Calculated properties

Crystal  Symmetry  Theory  Enthalpy of formation [eV atom⁻¹]
ZnMnRuO$_{6}$  P4$_{2}$nm  r²SCAN+U  -1.39
Pd$_{3}$Zn$_{2}$Si  Cmmm  DFT-r2SCAN  -0.52
Ag$_{3}$NbCl$_{8}$  C222  r²SCAN+rVV10  -1.07
C$_{15}$H$_{8}$Co$_{2}$MoO$_{8}$  P$\bar{1}$  r²SCAN+rVV10  -0.36
MgRh$_{2}$Zn$_{3}$Si$_{2}$  P3m1  DFT-r2SCAN  -0.50
ScTiCu4ZnGa  P4/mmm  DFT-r2SCAN  -0.29
Ac$_{4}$Re$_{6}$O$_{19}$  I23  DFT-r2SCAN  -2.49
TlH$_{2}$SCl  Pmma  r²SCAN+rVV10  -0.54